Calculated properties

Au2TiSe3 [Imm2]; optB88-vdW; heat of formation: -0.4 eV per atom
ordered Zr0.5Ti0.5Fe [P4/mmm]; DFT (LDA) (remark: doubtful: it includes the strain energy of another functional's geometry); heat of formation: -0.4 eV per atom